DFT results

Compound, Symmetry, Case, Functional, Remark, Result
PtSbSe, #31, -, PET-OMAD-S (machine-learned potential), -, θD^el 186.8 K
Zr2InGe, P4/mmm, -, LDA, doubtful: it includes the strain energy of another functional's geometry, E_form -0.5 eV/atom
CrZr2NbN4, I-4m2, spins alternating (001) planes, OFR2, doubtful: it includes the strain energy of another functional's geometry, energy referenced to the state obtained from a ferromagnetic (FM) initial guess -32.65 meV per Cr atom
ordered Sr0.2Ca0.8Ag, #123, (001) in-plane biaxial strain of +0.5%, r²SCAN, -, perpendicular strain ε⊥ along the (001) normal -0.322 %
HfSiO4, Cmmm, +1.2% biaxial strain in the (010) plane, LDA, -, hole eff. mass (directional harmonic avg.) 1.620 m_0
BiZnCaSb, #139, (100) in-plane biaxial strain of +1%, HSE06, -, computed band gap 0.0 eV
ZnLiNaTe2, #156, -, PBEsol, -, volume 26 Å³/atom
BiTaLi2Se6, #148, -, PET-OMat-S (machine-learned potential), -, elastic modulus C11 45.18 GPa; elastic modulus C12 20.99 GPa; elastic modulus C13 34.98 GPa; elastic modulus C33 63.64 GPa; elastic modulus C44 -3.87 GPa